Simulation summary

Cs₂TlMnCl₆ (Fm3̄m, #225) by DFT-PBEsol (remark: without LO-TO splitting) -> highest phonon wavenumber at q = 0 (without LO–TO splitting) 251 cm-1
Sc₂Se₃ (R3̄m, #166) by SevenNet-0+D3(BJ) (machine-learned potential) (remark: without LO-TO splitting) -> highest phonon wavenumber at q = 0 (without LO–TO splitting) 273 cm-1
ScTi₅Co₆ (Immm, #71) by PET-OMat-S (machine-learned potential) (remark: without LO-TO splitting) -> highest phonon wavenumber at q = 0 (without LO–TO splitting) 308 cm-1
MgZr₃ (Pmmn, #59) by EAM (force field) (remark: without LO-TO splitting) -> highest phonon wavenumber at q = 0 (without LO–TO splitting) 301 cm-1
BaIn4Sb2 (C2/m) by DFT-PBEsol (remark: without LO-TO splitting) -> highest phonon wavenumber at q = 0 (without LO–TO splitting) 152 cm-1
Zr2ZnSi (Amm2) by PET-OMat-S (machine-learned potential) (remark: without LO-TO splitting) -> highest phonon wavenumber at q = 0 (without LO–TO splitting) 342 cm-1
Ti₃GaC (C2/m, #12) by PET-MAD-S 1.6 (machine-learned potential) (remark: without LO-TO splitting) -> highest phonon wavenumber at q = 0 (without LO–TO splitting) 624 cm-1
Pd₄Ni₅ (I4/mmm, #139) by DFT-PBEsol (remark: without LO-TO splitting) -> highest phonon wavenumber at q = 0 (without LO–TO splitting) 261 cm-1
Rb₂TlBr₃ (Immm, #71) by DFT-PBEsol (remark: without LO-TO splitting) -> highest phonon wavenumber at q = 0 (without LO–TO splitting) 102 cm-1
InNiO₃ (R3c, #161) by PET-OMat-S (machine-learned potential) (remark: without LO-TO splitting) -> highest phonon wavenumber at q = 0 (without LO–TO splitting) 550 cm-1
NiVO4 (C2/m) by SevenNet-0 (machine-learned potential) (remark: without LO-TO splitting) -> highest phonon wavenumber at q = 0 (without LO–TO splitting) 838 cm-1
Ag2AlBSe4 (I-4) by MACE-MPA-0 (machine-learned potential) (remark: without LO-TO splitting) -> highest phonon wavenumber at q = 0 (without LO–TO splitting) 497 cm-1
Ti2HgBr4 (C2/m) by DFT (r2SCAN) (remark: without LO-TO splitting) -> highest phonon wavenumber at q = 0 (without LO–TO splitting) 326 cm-1
MgRh4Se8 (F-43m) by DFT-PBEsol (remark: without LO-TO splitting) -> highest phonon wavenumber at q = 0 (without LO–TO splitting) 291 cm-1
CsPbBiCl₆ (P312, #149) by DFT-PBEsol (remark: without LO-TO splitting) -> highest phonon wavenumber at q = 0 (without LO–TO splitting) 239 cm-1
La₃RhNi₂Sn₃ (P6̄2m, #189) by SevenNet-0 (machine-learned potential) (remark: without LO-TO splitting) -> highest phonon wavenumber at q = 0 (without LO–TO splitting) 206 cm-1
Sr₈Ag (I4/mmm, #139) by DFT-PBEsol (remark: without LO-TO splitting) -> highest phonon wavenumber at q = 0 (without LO–TO splitting) 111 cm-1
La₂WMoC₃ (Cm, #8) by PET-OMAD-S (machine-learned potential) (remark: without LO-TO splitting) -> highest phonon wavenumber at q = 0 (without LO–TO splitting) 698 cm-1
Al5AsSb4 (Imm2) by MACE-MPA-0 (machine-learned potential) (remark: without LO-TO splitting) -> highest phonon wavenumber at q = 0 (without LO–TO splitting) 302 cm-1
HfVGa (P4/nmm) by PET-MAD-S 1.6 (machine-learned potential) (remark: without LO-TO splitting) -> highest phonon wavenumber at q = 0 (without LO–TO splitting) 286 cm-1
VRuO₃ (P1̄, #2) by SevenNet-0 (machine-learned potential) (remark: without LO-TO splitting) -> highest phonon wavenumber at q = 0 (without LO–TO splitting) 504 cm-1
Ti₃MoRu₂ (P4/mmm, #123) by PET-OMat-S (machine-learned potential) (remark: without LO-TO splitting) -> highest phonon wavenumber at q = 0 (without LO–TO splitting) 332 cm-1
In₂TeS (R3m, #160) by PET-MAD-S 1.6+D3(BJ) (machine-learned potential) (remark: without LO-TO splitting) -> highest phonon wavenumber at q = 0 (without LO–TO splitting) 249 cm-1
MgLaPd₂Al (P4/nmm, #129) by SevenNet-0 (machine-learned potential) (remark: without LO-TO splitting) -> highest phonon wavenumber at q = 0 (without LO–TO splitting) 286 cm-1
Pd₄Au (Immm, #71) by DFT-PBEsol (remark: without LO-TO splitting) -> highest phonon wavenumber at q = 0 (without LO–TO splitting) 207 cm-1
BaSr₂Pd₂ (Cmc2₁, #36) by PET-MAD-S 1.6 (machine-learned potential) (remark: without LO-TO splitting) -> highest phonon wavenumber at q = 0 (without LO–TO splitting) 134 cm-1
Zr₂AuC (Cmcm, #63) by PET-OMat-S (machine-learned potential) (remark: without LO-TO splitting) -> highest phonon wavenumber at q = 0 (without LO–TO splitting) 555 cm-1
MgCdZn3Te5 (Cm) by DFT-PBEsol (remark: without LO-TO splitting) -> highest phonon wavenumber at q = 0 (without LO–TO splitting) 267 cm-1
V₄InC₂As (P6̄m2, #187) by DFT-PBEsol (remark: without LO-TO splitting) -> highest phonon wavenumber at q = 0 (without LO–TO splitting) 680 cm-1
Sc₃Cu₃SiGe₂ (P6̄2m, #189) by PET-OMAD-S (machine-learned potential) (remark: without LO-TO splitting) -> highest phonon wavenumber at q = 0 (without LO–TO splitting) 297 cm-1
Fe4Co3PtNi2 (Amm2) by MACE-MPA-0 (machine-learned potential) (remark: without LO-TO splitting) -> highest phonon wavenumber at q = 0 (without LO–TO splitting) 238 cm-1
CaYIr (F4̄3m, #216) by PET-MAD-S 1.6+D3(BJ) (machine-learned potential) (remark: without LO-TO splitting) -> highest phonon wavenumber at q = 0 (without LO–TO splitting) 208 cm-1